Simulation summary

CaCu2Ga (R-3m) by OFR2 -> formation enthalpy -0.28 eV atom⁻¹
FeSn8 (P-62m) by DFT-r2SCAN -> formation enthalpy 0.25 eV atom⁻¹
MgNbCu2 (Fm-3m) by AM05 -> formation enthalpy 0.11 eV atom⁻¹
Co2P (Fm-3m) by AM05 (remark: doubtful: it includes the strain energy of another functional's geometry) -> formation enthalpy -0.68 eV atom⁻¹ [observed: Co2P (Pnma): formation enthalpy = -188 kJ/mol, or -0.6495 eV/atom (298 K)]
Sn7Ge4C (P3m1) by PET-OMat-S (machine-learned potential) -> formation enthalpy 0.38 eV atom⁻¹
PbGe2SSe2 (P3m1) by DFT-r2SCAN (remark: doubtful: it includes the strain energy of another functional's geometry) -> formation enthalpy -0.30 eV atom⁻¹
FeGa2 (P4/mmm) by SCAN (remark: not the ground state; doubtful: it includes the strain energy of another functional's geometry) -> formation enthalpy -0.11 eV atom⁻¹
ScAuSn (P-6m2) by PET-MAD-S 1.6 (machine-learned potential) -> formation enthalpy -0.63 eV atom⁻¹
CsPH (P1) by DFT-r2SCAN -> formation enthalpy -0.44 eV atom⁻¹
Al3NiRh (P3m1) by DFT-PBEsol -> formation enthalpy -0.71 eV atom⁻¹
BaScB2O6 (R-3) by DFT (LDA) (remark: doubtful: it includes the strain energy of another functional's geometry) -> formation enthalpy -3.18 eV atom⁻¹
Bi2Sb2STe5, sheet by DFT-PBEsol -> formation enthalpy -0.15 eV atom⁻¹